{"formula": "Mg5Te4S", "sg": "I-4m2", "case": "electrons", "xc": "r2SCAN with spin–orbit coupling", "Seebeck coefficient at 900 K (doping 1e+18 per cm³) [μV/K]": -500, "Seebeck coefficient at 900 K (doping 1e+19 per cm³) [μV/K]": -307, "Seebeck coefficient at 900 K (doping 1e+20 per cm³) [μV/K]": -147}
{"formula": "kukharenkoite-(Ce) (Ba2Ce(CO3)3F)", "xc": "r2SCAN+U", "rms displacement at 298 K (Ba, a) [Å]": 0.086, "rms displacement at 298 K (Ba, b) [Å]": 0.092, "rms displacement at 298 K (Ba, c) [Å]": 0.090, "rms displacement at 298 K (Ce, a) [Å]": 0.079, "rms displacement at 298 K (Ce, b) [Å]": 0.074, "rms displacement at 298 K (Ce, c) [Å]": 0.080}
{"formula": "Cu(OH)F", "sg": "P21/c", "xc": "r2SCAN+rVV10 and HSE06", "strongest infrared line [cm-1]": 3165, "strongest infrared line's intensity [km/mol]": 2628, "total infrared intensity [km/mol]": 3348, "highest polar longitudinal frequency [cm-1]": 3372}
{"formula": "tetragonal Cs2PdI2Cl4", "sg": "I4/mmm, #139", "case": "electrons in the conduction band", "xc": "r2SCAN with spin–orbit coupling", "remark": "The undoped crystal's own electrons and holes change the coefficient by 10 μV/K or more up to 10¹⁹ per cm³ at 900 K, and the second set's often at heavier doping and lower temperature too. Those values hang on the gap, and on giving electrons and holes the same relaxation time. r2SCAN usually makes a gap too narrow. HSE06 gives these bands a gap of 1.30 eV", "Seebeck coefficient at 300 K (doping 1e+18 per cm³) [μV/K]": -467, "Seebeck coefficient at 300 K (doping 1e+19 per cm³) [μV/K]": -275, "Seebeck coefficient at 300 K (doping 1e+20 per cm³) [μV/K]": -126, "Seebeck coefficient at 300 K (doping 1e+21 per cm³) [μV/K]": -28}